[r²SCAN+rVV10] Sn2CuMgAs4 (space group I-4): L* value = 64, CIE 1976 a* coordinate = 1, CIELAB b* = 0.00, chroma (C*ab) = 1